Calculated properties

orthorhombic mercury tetraborate [Pmn2_1], neutral boron vacancy (site 2 of 2), calculated in a cell of 48 atoms
functional: MS0
net spin moment of the cell: 3 μB
largest spin moment on one atom: 0.627 μB

tetragonal Ru2Ti3 [P4/mmm]
functional: r2SCAN
lattice constant a: 3.064 Å
lattice constant c: 15.90 Å
density: 7.688 g/cm³
mean distance to the nearest neighbour: 2.667 Å
shortest distance between two atoms: 2.637 Å